First-principles data

Sr4Ca3Zn2(010) surface [#12], 8.5 Å film | HSEsol | E_vac − EF 2.70 eV
NaCaCrH6 [#216], point defect Ni_Cr, 1 in 4 | LDA (remark: doubtful: the moment doesn't fit the electron count, so bands are partly filled on this k-mesh) | calculated largest gap near EF 1.427 eV | calculated electronic gap between occupied and empty levels 0.000 eV